Simulation summary

At the MACE-MPA-0 (machine-learned potential) level, SiGeCOS in No. 9 shows a bulk modulus of 46 GPa.

At the r2SCAN meta-GGA level, the (11-20) surface of InAlAsSb in P3m1 (6.5 Å film) shows a calculated band gap of 1.05 eV.

At the MACE-MPA-0 (machine-learned potential) level, a GaTa4Se8(001) slab in No. 216 (5.2 Å thick layer) shows a surface energy of 0.24 J/m².

At the PET-MAD-S 1.6 (machine-learned potential) level, W3Ge2Si4 in No. 12 shows a formation energy of -0.14 eV per atom.

According to DFT (PBEsol), a thin (11-20)-oriented layer of AlBN2 (roughly 7 angstroms thick, using the ordered phase's crystallographic axes, outermost aluminum atoms replaced by scandium) has an ionization energy of 3.32 eV.

According to r2SCAN meta-GGA, a KAuS(100) slab in No. 63 (15.7 Å thick layer) has a mean distance to the nearest neighbour of 2.609 Å, a distance between the film's outermost nuclei of 12.74 Å and a shortest distance between two atoms of 2.318 Å.

According to WC, a Fe2PtNi(110) slab in No. 47 (4.2 Å thick layer) has a density of states within about 0.2 eV of the Fermi level of 1.154 states/eV per atom, a spin polarisation near the Fermi level of -61.28 % and a largest spin moment on one atom of 2.927 μB.

According to r2SCAN+D3(BJ), ThSe2S in Pm has a hole mass (harmonic mean over directions) of 1.239 m_e, a shear modulus (Hill average) of 15.16 GPa, a Young's modulus (Hill average) of 39.09 GPa, an energy of mixing from ThSe3 and ThS3 in the P21/m structure of 3.421 meV/atom and a Poisson's ratio (Hill average) of 0.289.

At the DFT (PBE) level, a Li atom occupying a Pb lattice site (Li_Pb) in EuPbS2 in No. 166 (x_Li = 25%) shows a lattice constant a of 4.166 Å, a lattice constant c of 20.44 Å, a mean distance from the doped site to its 6 nearest neighbours of 2.961 Å and a change in volume per atom of -3.335 %.

According to DFT (PBE), ordered AlAs0.5P0.5 in No. 123 (remark: doubtful) has a density of states within about 0.4 eV of the Fermi level of 0.351 states/eV per atom.

At the DFT (PBEsol) level, the (100) surface of beta-cesium trichlorochromate(II) (12.4 Å thick layer) (remark: not the ground state) shows an electron affinity of 2.89 eV.

At the DFT (PBE) level, a thin (0001)-oriented layer of metallic silver (Ag) (approx. thickness 7 Å, Au instead of the outermost Ag) (remark: doubtful) shows a work function of 5.07 eV.

According to r2SCAN meta-GGA, VSnO4 in Cmmm has a lattice constant a of 6.485 Å, a lattice constant b of 6.529 Å, a lattice constant c of 3.110 Å, a density of 5.893 g/cm³, a mean distance to the nearest neighbour of 1.945 Å and a mean distance from Sn to its 6 nearest neighbours of 2.057 Å.

At the DFT (PBE) level, the (100) surface of YSc2InN4 in I-4m2 (11.6 Å film) (remark: doubtful: it includes the strain energy of another functional's geometry) shows a surface energy of 0.94 J/m².

According to PET-OMat-S (machine-learned potential), PtPd2NiSi2Ge2 in No. 6 has a formation energy of -0.46 eV per atom.

At the DFT-LDA level, an As atom occupying a Se lattice site (As_Se) in antimony selenide iodide (SbSeI) in No. 62 (substituted fraction x = 1/8) (remark: doubtful: it includes the strain energy of another functional's geometry) shows a substitution energy of 1.41 eV.